Calculated properties

According to PBE, ordered Hf0.75Zr0.25O2 [P-4m2, #115] (+0.5% uniaxial strain parallel to [100]) (remark: doubtful: the differences between the cells may be largely numerical noise or rounding) has a conduction-band effective mass of 1.04 mₑ. At the PBEsol level, ordered Mg0.5Zn0.5SiO3 [R3, #146] shows a conduction-band effective mass of 0.36 mₑ. At the vdW-DF level, BaPbZr2O6 [Pmm2, #25] (-1.5% uniaxial strain parallel to [001]) (remark: doubtful) shows a conduction-band effective mass of 0.69 mₑ. At the RPBE level, ordered ScIn1.5Ga1.5O6 [R3, #146] (at the lattice parameters of Sc2Al3In3O12) shows a conduction-band effective mass of 0.31 mₑ. At the SCAN level, ordered BaHf0.5Zr0.5O3 [P4/mmm, #123] ((110) biaxial strain, ε = -1.6%) shows a conduction-band effective mass of 0.50 mₑ. At the GLLB-SC level, SnC [P6_3mc, #186] ((0001) biaxial strain, ε = +1%) shows a conduction-band effective mass of 0.08 mₑ. According to vdW-DF, RbK2Mn2F7 [I4/mmm, #139] (+1.5% equibiaxial strain in (001), other strain components zero) (remark: not the ground state) has a conduction-band effective mass of 3.14 mₑ. Experimentally, unstrained KI (Fm-3m) has an electron mass of 0.536 m_e (polaron mass, cyclotron resonance). According to LDA, KI [Pm-3m, #221] (+2.4% equibiaxial strain in (110), other strain components zero) has a conduction-band effective mass of 0.28 mₑ.